{"formula": "NaLi2AgIn2Ga2S8", "sg": "C2", "xc": "PET-OMAD-S (machine-learned potential)", "bulk modulus [GPa]": 45}
{"formula": "K2CdSnS4", "sg": "No. 82", "observed": "K2CdSnS4 (monoclinic): density 3.209 g/cm³ (calculated from lattice parameters, X-ray)", "xc": "DFT-HSE06", "lattice constant a [Å]": 7.236, "lattice constant c [Å]": 9.042, "density [g/cm³]": 3.069, "mean distance to the nearest neighbour [Å]": 2.616, "shortest distance between two atoms [Å]": 2.398}
{"formula": "Sc2ZrCoCu2Al3", "sg": "No. 38", "xc": "TM", "remark": "doubtful: it includes the strain energy of another functional's geometry", "formation energy [eV/atom]": -0.4}
{"formula": "Mn3Ga", "sg": "No. 11", "case": "Pb_{Ga}, 1 in 8", "xc": "DFT-PBEsol", "remark": "doubtful", "density of states within about 0.4 eV of the Fermi level [states/eV per atom]": 1.100, "spin polarisation near the Fermi level [%]": -1.24, "net spin moment of the cell [μB]": 0.379, "largest spin moment on one atom [μB]": 2.488}
{"formula": "cadmium germanium phosphide chalcopyrite", "observed": "band gap 1.72 eV (chalcopyrite, 298 K, direct)", "xc": "rev-vdW-DF2", "theoretical widest gap near the Fermi level [eV]": 0.742, "theoretical gap between filled and empty levels [eV]": 0.742}
{"formula": "CuBO2", "sg": "No. 122", "case": "Pb_{B}, 1 in 10", "xc": "DFT-r2SCAN", "net spin moment of the cell [μB]": 1, "largest spin moment on one atom [μB]": 0.289}
{"formula": "Sc4C3", "sg": "No. 220", "xc": "DFT-PBEsol", "median energy of the optical transitions [eV]": 2.499}
{"formula": "V10Mo", "sg": "No. 12", "case": "(100) facet, 10.6 Å film", "xc": "DFT-PBEsol", "work function [eV]": 3.7}